{"formula": "amorphous In-Ga-Zn oxide (In:Ga:Zn = 1:4:1)", "case": "In atom (bonded to 5 O; 3.12 Å from the defect) at interstitial H (charge -1; as H on metal; nearest metals Ga at 1.6 Å, Ga at 2.1 Å, In at 3.1 Å, Ga at 3.3 Å and Ga at 3.4 Å)", "xc": "DFT-r2SCAN", "remark": "such values missed their lab check, which had only other elements; a learned potential made the glass; usually not the lowest form at this charge; includes a lasting rearrangement of the glass", "¹¹⁵In C_Q [MHz]": 116, "quadrupolar asymmetry parameter η_Q": 0.56}
{"formula": "loss of one H atom from adsorbed Si2H6 to the Mo(321) surface, leaving SiH3SiH2* and H*, at a chlorine precoverage of 7.2 atoms per nm²", "case": "1.11 nm² cell", "xc": "harmonic transition-state theory on r2SCAN+rVV10//rev-vdW-DF2", "remark": "the same calculation in rev-vdW-DF2 missed its lab check on clean surfaces' barriers; the layer rearranges into a higher form than its reference, and a lower one may exist; an adsorbate has partly split; an adsorbed state may be short-lived", "log10 of the reverse reaction rate per site in s⁻¹ at unit coverages and 300 °C": -1.3}
{"formula": "the first transition state in the aqueous cleavage of the Si-Si bond of Si(OH)3-SiF3 (a cluster model of silicon) by water", "case": "3 further explicit waters, in pure water, associative path; at this point: Si-O forms", "xc": "B3LYP-D4/C-PCM", "Si–Si(leaving group) distance [Å]": 2.350, "imaginary frequency magnitude [cm⁻¹]": 133, "forming Si–O bond distance [Å]": 2.334, "∠(forming bond, bond to LG) [°]": 176}
{"formula": "Si3Ge:Tl (P-4m2, 12.5% of Ge sites, [Tl] = 1.5×10²¹ cm⁻³)", "case": "ordered alloy, periodic array of neutral dopants, at the undoped r2SCAN lattice, no spin-orbit coupling", "xc": "TASK on r2SCAN geometries", "remark": "the same calculation in HSE06 missed its lab check", "calculated change in E_g with doping (host-like valence edge to host-like conduction edge) [eV]": -0.320}
{"formula": "additional B atom in a-TiSi", "case": "in one cell, at the most stable site, with nearby atoms Si 2.00, Si 2.04, Si 2.04, Ti 2.34, Ti 2.47, Ti 2.49, Ti 2.54, Ti 2.60, Ti 2.74 Å away, without zero-point energy", "xc": "DFT-r2SCAN", "remark": "not checked against measurements; a learned potential made the glass", "E_sol per atom at the most stable site, α-rhombohedral B reference [eV]": -0.68}
{"formula": "amorphous gallium zinc oxide with an atomic Ga:Zn ratio of 1:1", "case": "O atom (neighbours Ga at 1.89 Å (which has 4 O), Ga at 1.90 Å (4 O), Ga at 1.99 Å (4 O), Zn at 2.48 Å (4 O); 2.62 Å from the defect) at an O vacancy (charge +2; the missing O was bonded to 1 Ga and 3 Zn; nearest metals Ga at 2.2 Å, Zn at 2.7 Å, Zn at 2.8 Å, Zn at 2.8 Å and Zn at 3.1 Å)", "xc": "LAK with a full core hole on r2SCAN geometries", "remark": "such values missed their lab check; a learned potential made the glass; includes a lasting rearrangement of the glass", "oxygen K-edge absorption threshold shift ΔE relative to the same atom in the absence of the defect [eV]": 0.32, "defect-induced shift of the same atom's O K-edge absorption centroid [eV]": -0.20}
{"formula": "HfS2 (P-3m1) with P on 1.04% of the S sites (3.1×10²⁰ cm⁻³)", "case": "bulk layered crystal, periodic array of neutral dopants, at the undoped r2SCAN+rVV10 lattice, no spin-orbit coupling", "xc": "r2SCAN on r2SCAN+rVV10 geometries", "remark": "not checked against measurements", "host-core-aligned shift of the valence band maximum (VBM) with doping [eV]": 0.007, "spectral weight P_Km(k) of the valence band edge state [%]": 68, "P-projected weight of the valence-band edge [%]": 3.9, "exchange splitting of the valence band maximum (minority minus majority spin) [eV]": -0.048, "shift of the conduction band minimum on doping, referenced to the host atomic cores [eV]": 0.010, "remaining spectral weight at the bottom of the conduction band [%]": 99}
{"formula": "single Pd_Si defect 3.0 Å beneath the Si-terminated NiSi2(111) surface", "xc": "rev-vdW-DF2", "remark": "this method missed its lab check on pure metals", "E_f(Pd_Si) with respect to solid Pd and Si [eV]": -0.40, "segregation energy E_seg with respect to the same type of site at a depth of 4.6 Å (negative if this site is favoured) [eV]": 0.19}
{"formula": "CH4* dissociation to CH3* and H* on the Al/Co-terminated CoAl(110) surface at a preadsorbed AlCl coverage of 4.4 nm⁻²", "case": "0.91 nm² cell", "xc": "optB88-vdW//rev-vdW-DF2", "remark": "not checked against measurements; the program warned about an electronic state", "ΔE of reaction with adsorbates at infinite separation [eV]": -0.10}
{"formula": "InF3 (01-12)", "case": "ligand transfer F* + SiCl(CH3)3 → Cl* + SiF(CH3)3, which hands Cl to a top In atom (originally bonded to 6 F), 1.17 nm² cell", "xc": "r2SCAN+rVV10", "q_TS(F) of the reacting atom (Bader) [e]": -0.82, "q_TS(Si) of the reacting atom (Bader) [e]": 2.94, "q_TS(Cl) of the reacting atom (Bader) [e]": -0.65}
{"formula": "γ-InSe (R3m) doped with Ge on 2% of the In sites (3.4×10²⁰ cm⁻³)", "case": "bulk layered crystal, periodic array of neutral dopants, site beside 3 Se and 1 In (in its layer's upper half, along z), at the undoped r2SCAN+rVV10 lattice, site symmetry 3m, no spin-orbit coupling", "xc": "r2SCAN on r2SCAN+rVV10 geometries", "remark": "not checked against measurements; another form is close in energy, and other methods may prefer it; its carriers are neither clearly free nor bound", "zone-folding-corrected conduction-band group velocity relative to the undoped band's, at the Fermi level that one electron per dopant would give": 0.95, "spectral weight retained by the unfolded CB at the energy that one electron per dopant would fill it to [%]": 94, "proportion of conduction-band wavefunction weight on Ge sites at E_F assuming one electron per dopant [%]": 1.4, "percentage contribution of the replaced atom to the undoped conduction band, at the level it would fill to if each dopant gave one electron [%]": 0.8}
{"formula": "Ce-alloyed polar Pca2₁ ZrO2 with Ce on 12.5% of cation sites", "case": "(001) film at -2% biaxial strain, one quasi-random Zr28Ce4O64 cell", "xc": "r2SCAN+rVV10", "mean anion polar displacement (fluorite reference) [Å]": 0.274}
{"formula": "ScF3(100) (6-fold coordinated site)", "case": "reaction Sc* + 3 F* + 2 Si(CH3)3(OCH3)(g) → Sc vacancy + ScF(OCH3)2(g) + 2 SiF(CH3)3(g) at a top Sc atom (originally bonded to 6 F), 1.62 nm² cell", "xc": "ωB97M-V//r2SCAN+rVV10", "remark": "r2SCAN+rVV10 missed its lab check on which materials etch; includes a rearrangement of the surface; the vacancy's form may be peculiar to r2SCAN+rVV10", "overall reaction energy per removed atom [eV]": 4.57}
{"formula": "reaction 21/2 [AlH(CH3)2]2(g) + 3 [CuI]3(g) → Cu9Al4(s) + 8 Al(CH3)3(g) + 9 Al(CH3)2I(g) + 21/2 H2(g)", "xc": "ωB97M-V with measured sublimation enthalpies and rev-vdW-DF2's formation energy of the solid", "remark": "this method missed its lab check", "heat of reaction at 298 K (ΔH) [eV]": -3.36}
{"formula": "wurtzite ZnO doped with 25% Co on the cation sites", "case": "stress-free, one quasi-random Zn36Co12O48 cell", "xc": "DFT-HSE06", "remark": "not checked against measurements; an electronic state is unsure", "a-axis length [Å]": 3.254, "c-axis lattice parameter [Å]": 5.219}
{"formula": "amorphous indium gallium oxide with an atomic In:Ga ratio of 1:1", "case": "O atom (bonded to 4 In; 2.23 Å from the defect) at interstitial H (charge -1; as H on metal; nearest metals Ga at 1.5 Å, In at 2.0 Å, In at 2.8 Å, Ga at 3.1 Å and In at 3.5 Å)", "xc": "DFT-r2SCAN", "remark": "such values missed their lab check; a learned potential made the glass; usually not the lowest form at this charge", "nuclear quadrupole coupling constant C_Q of ¹⁷O [MHz]": 2.03, "quadrupolar asymmetry parameter η_Q": 0.81}
{"formula": "monolayer of MoS2, then modified (S replaced by 2 O: 11.5 per nm²)", "case": "recoil ejection of MoO4 from the surface, kick along the outward normal to the group MoO4 as a whole with ligands that it shared with its neighbours, which has 2 Mo-O and 3 O-Mo bonds to the surface and whose Mo lies 1.85 Å below the highest atom, 1.40 nm² cell at 0 K, one trajectory after a recoil of 24.06 eV, the departing fragment being the kicked atoms with any ligands that hung on them, less any that have broken away", "xc": "r2SCAN molecular dynamics", "elevation gain of the departing fragment at 9.73 fs [Å]": 0.52, "elevation gain of the departing fragment at 20.14 fs [Å]": 1.03, "elevation gain of the departing fragment at 30.7 fs [Å]": 1.51, "elevation gain of the departing fragment at 42.78 fs [Å]": 2.01, "elevation gain of the departing fragment at 57.12 fs [Å]": 2.57, "elevation gain of the departing fragment at 69.76 fs [Å]": 3.02}
{"formula": "cyclo[CCH(O)CH2CH2CHCHCH2CH2]_ad + O_ad → cyclo[CCH(O)CH2CH2CCHCH2CH2]_ad + OH_ad on the (100) surface of Rh", "xc": "rev-vdW-DF2", "remark": "this method missed its lab check", "energy barrier measured from the isolated adsorbed reactants [eV]": 1.12}
{"formula": "Ti2CN", "sg": "I41/amd", "case": "O trapped at a vacancy of C, O next to 6 Ti, one N atom moved from its own site to a site of C, including the vacancy's formation, O taken from H2O with release of H2, removed C referred to the pure element", "xc": "DFT-r2SCAN", "remark": "not checked against measurements", "solution energy E_sol excluding zero-point energy [eV]": -1.18, "ZPE-corrected solution energy [eV]": -1.41}
{"formula": "cleavage of the Ge–O bond by aqueous F⁻ in the Ge(OH)3-OGe(OH)3 cluster model of GeO2", "case": "2 further explicit waters, etchant at 1 mol/L, associative path", "xc": "PBE0-D3(BJ)/SMD//B3LYP-D4", "remark": "this method missed its lab check", "Gibbs free energy of the reactant complex relative to the separated reactants at 25 °C [kJ/mol]": -15.9, "free energy of the Ge–F bond-forming transition state TS1 relative to the isolated reactants at 25 °C [kJ/mol]": 3.9, "relative Gibbs energy of the intermediate adduct (25 °C, separated reactants taken as zero) [kJ/mol]": -14.2, "Gibbs free energy change ΔG on going from the separated reactants to the second TS (Ge–O scission) at 25 °C [kJ/mol]": 37.1, "Gibbs free energy of the product complex relative to the separated reactants at 25 °C [kJ/mol]": -15.5}
{"formula": "CuAu-I ordered InGaAs2", "sg": "P-4m2", "case": "interstitial Br, an ordered alloy, in the lowest form on its migration path", "xc": "DFT-HSE06", "remark": "a rival form or path lies close; not checked against measurements", "lowest of the three principal elastic dipole components, charge +1, Fermi level pinned to the VBM (positive = lattice dilation) [eV]": 6.5, "middle eigenvalue of the elastic dipole tensor, charge state +1, E_F at the valence band maximum (positive for lattice expansion) [eV]": 7.1, "elastic dipole tensor, max. principal value (q = +1, E_F at VBM, > 0 for expansion) [eV]": 22.6}
{"formula": "α-quartz SiO2", "sg": "P3221", "case": "Hf on Si's site next to interstitial F, net spin 0 μB at charge +1 and 1 μB at charge 0, in a metastable form at charge +1", "xc": "DD-r2SCAN", "remark": "the same atoms are lower as another defect; a lower electronic state was found; such values missed their lab check", "lattice relaxation energy in charge state +1, starting from the relaxed structure of charge state 0 [eV]": 2.94, "lattice relaxation energy in charge state 0, starting from the relaxed structure of charge state +1 [eV]": 5.35}
{"formula": "C-type yttria", "case": "germanium–oxygen complex (Ge_Y–O_i), in its lowest form at each charge", "xc": "DD-r2SCAN", "remark": "not checked against measurements", "trace of the relaxation volume tensor for q = +1, E_F at the VBM [Å³]": -6.2, "trace of the relaxation volume tensor for q = +1, E_F at the CBM [Å³]": -1.5, "lower bound over defect orientations of the formation energy change per unit tensile biaxial strain in the (001) plane, charge +1, Fermi level at VBM [meV/%]": 37, "largest (most positive) strain derivative of the formation energy among defect orientations, (001) biaxial tension, charge state +1, Fermi level at the valence band maximum [meV/%]": 72, "dE_f/dε for uniaxial stress ∥ [110] (ε > 0 in tension, q = +1, E_F = E_VBM, min. over orientations) [meV/%]": -14, "maximum strain derivative of the defect formation energy over orientations, uniaxial tension along [110], charge state +1, Fermi level at the VBM [meV/%]": 58}
{"formula": "amorphous mixed oxide of indium, gallium and zinc in the atomic proportions 3:2:1", "case": "O atom (bonded to 1 In and 2 Ga; 2.99 Å from the defect) at an O vacancy with two H 2.1 and 4.1 Å away (charge +2; as one H on metal and a hydroxyl; the missing O was bonded to 1 In and 2 Ga; the metals nearest to the vacant site are Ga at 2.4 Å, In at 2.5 Å, Ga at 2.6 Å, In at 3.2 Å and In at 3.3 Å)", "xc": "DFT-r2SCAN", "remark": "not checked against measurements; a learned potential made the glass; without the cell's charged background, about 0.2 eV higher per unit of positive charge; with the core hole its sign may differ", "initial-state chemical shift of the O 1s binding energy from its mean in the defect-free film [eV]": 0.15, "initial-state O 1s core-level binding energy shift relative to the same atom in the defect-free structure [eV]": 0.17}
{"formula": "amorphous In2O3 (a-In2O3)", "case": "In atom (neighbours O at 2.07, 2.10, 2.11, 2.22, 2.25 and 2.57 Å; nearest metal In at 3.05 Å), defect-free, quenched sample 6", "xc": "LAK ΔSCF on r2SCAN geometries", "remark": "not checked against measurements; a learned potential made the glass", "In 3d XPS binding energy shift vs. the mean over In atoms in the defect-free film [eV]": -0.06}
{"formula": "amorphous In-Ga-Zn oxide (In:Ga:Zn = 2:1:3)", "case": "O atom (bonded to 1 In, 1 Ga and 1 Zn; 2.76 Å from the defect) at an O vacancy holding one H (charge -1; as H on metal; the missing O was bonded to 1 In and 2 Zn; nearest metals Zn at 1.2 Å, In at 1.8 Å, Zn at 2.0 Å, Zn at 3.2 Å and Zn at 3.3 Å)", "xc": "HSE06 on r2SCAN geometries", "remark": "such values missed their lab check; a learned potential made the glass; it may ionize in a larger cell; metals trap two of the electrons, and in HSE06 such forms are almost never as stable as charge +1", "nuclear quadrupole coupling constant C_Q of ¹⁷O [MHz]": 4.69}
{"formula": "wurtzite GaN", "sg": "P63mc", "case": "In on Ga's site next to a vacancy of Ga, charge -2, spin 1/2, about Cs symmetry, nucleus: N with 3 Ga at 1.85 to 1.86 Å, 3.41 Å from the atom with the most spin, mean of 2 alike", "xc": "DFT-HSE06", "site-projected net spin of p character (PAW sphere) [electrons]": 0.022}
{"formula": "Ru54W36C10 (amorphous)", "case": "melt-quenched", "xc": "LDA on PBEsol geometries", "remark": "a learned potential made the glass", "g(E_F) [states/(eV atom)]": 0.77}
{"formula": "amorphous gallium zinc oxide with an atomic Ga:Zn ratio of 2:1", "case": "O atom (neighbours Ga at 1.80 Å (which has 4 O), Ga at 1.81 Å (4 O), Zn at 1.94 Å (4 O); 2.79 Å from the defect) at an O vacancy (charge +2; the missing O was bonded to 2 Ga and 1 Zn; nearest metals Zn at 2.2 Å, Ga at 2.7 Å, Ga at 3.3 Å, Ga at 3.5 Å and Zn at 3.5 Å)", "xc": "HSE06 ΔSCF on r2SCAN geometries", "remark": "not checked against measurements; a learned potential made the glass; without the cell's charged background, about 0.2 eV higher per unit of positive charge", "O 1s XPS binding energy shift vs. the mean over O atoms in the defect-free film [eV]": 0.40}
{"formula": "antipolar orthorhombic Pbca ZrO2 with cation fractions of 6.25% strontium and 12.5% niobium", "case": "stress-free, one quasi-random Zr26Nb4Sr2O64 cell", "xc": "r2SCAN+rVV10", "remark": "not checked against measurements", "energy relative to the polar orthorhombic Pca2_1 phase [meV per formula unit]": -11.2}
{"formula": "non-crystalline SnO2", "case": "reaction Sn-O + HBr → Sn-Br + H-O of one molecule with one Sn-O bond, at one 1.93 Å bond picked for a low transition state, with the attacked Sn bonded to 5 O, and the leaving O to 2 Sn at an angle of 128° to the bond", "xc": "PBE0-D3(BJ) on r2SCAN+rVV10 geometries", "remark": "a learned potential made the glass; the molecule falls apart with no barrier; the attacked bond doesn't fully break", "calculated E_g(Γ) of the product cell [eV]": 2.50}
{"formula": "gas-phase oxidative addition NbCp(CO)3 + CH3CH2I → Nb(C2H5)CpI(CO)3", "xc": "r2SCAN-D4//ωB97X-D3(BJ)", "remark": "the same calculation in ωB97M-V missed its lab check on transition metals' reaction enthalpies", "ΔH_r(T = 298 K) [kJ/mol]": -139.4}